{"compound": "MnFe3", "space_group": "Pmma", "system": "+4.5% strain along the [100] axis, no transverse cell relaxation", "method": "PET-OMat-S (machine-learned potential)", "energy relative to the unstrained cell [meV/atom]": 19.29, "uniaxial stress, positive in tension [GPa]": 11.82}
{"compound": "C18H10Cl2O2S2", "space_group": "P-1", "system": "uniaxial [100] strain of +0.75%", "method": "PET-OMAD-S+D3(BJ) (machine-learned potential)", "energy relative to the unstrained cell [meV/atom]": 0.016, "uniaxial stress, positive in tension [GPa]": 0.069}
{"compound": "Fe2PtNi9", "space_group": "Cmmm", "system": "+3% strain along the [001] axis, no transverse cell relaxation", "method": "MACE-MPA-0 (machine-learned potential)", "energy relative to the unstrained cell [meV/atom]": 8.640, "uniaxial stress, positive in tension [GPa]": 7.935}
{"compound": "Nb6Cr", "space_group": "C2/m", "system": "+3% biaxial strain in the (010) plane, other dimensions held", "method": "GFN1-xTB (tight binding)", "energy relative to the unstrained cell [meV/atom]": 24.14, "mean in-plane stress, positive in tension [GPa]": 5.675}
{"compound": "La6UO12", "space_group": "R-3", "system": "+1.5% biaxial strain in the (0001) plane", "method": "PET-MAD-S 1.6+D3(BJ) (machine-learned potential)", "energy relative to the unstrained cell [meV/atom]": 4.925, "mean in-plane stress, positive in tension [GPa]": 3.130}
{"compound": "Au8Ag3", "space_group": "C2/m", "system": "under biaxial strain of +3% in the (001) plane, other dimensions fixed", "method": "PET-MAD-S 1.6 (machine-learned potential)", "energy relative to the unstrained cell [meV/atom]": 22.60, "mean in-plane stress, positive in tension [GPa]": 6.308}
{"compound": "HfTiRh6", "space_group": "P4/mmm", "system": "+1.2% biaxial strain parallel to (001)", "method": "PET-MAD-S 1.6 (machine-learned potential)", "energy relative to the unstrained cell [meV/atom]": 4.033, "mean in-plane stress, positive in tension [GPa]": 3.617}
{"compound": "half-Heusler MgCuSb", "system": "under biaxial strain of +3% in the (001) plane, other dimensions fixed", "method": "PET-OMat-S (machine-learned potential)", "energy relative to the unstrained cell [meV/atom]": 16.15, "mean in-plane stress, positive in tension [GPa]": 3.968}
{"compound": "CaCuO2", "space_group": "Cmmm", "system": "+1.5% strain along the [001] axis, no transverse cell relaxation", "method": "HSE", "energy relative to the unstrained cell [meV/atom]": 1.631, "uniaxial stress, positive in tension [GPa]": 2.895}
{"compound": "Cs2UO2Cl4", "space_group": "C2/m", "system": "+3% biaxial strain in the (010) plane", "method": "GGA-PBEsol", "energy relative to the unstrained cell [meV/atom]": 3.763, "mean in-plane stress, positive in tension [GPa]": 0.667}
{"compound": "ZnCdHg4S2Se4", "space_group": "Cm", "system": "+1.5% biaxial strain parallel to (100)", "method": "vdW-DF2", "energy relative to the unstrained cell [meV/atom]": 2.166, "mean in-plane stress, positive in tension [GPa]": 0.784}
{"compound": "stannic selenide", "space_group": "R-3m", "system": "uniaxial [11-20] strain of +1%", "method": "vdW-DF-cx", "energy relative to the unstrained cell [meV/atom]": 0.594, "uniaxial stress, positive in tension [GPa]": 0.833}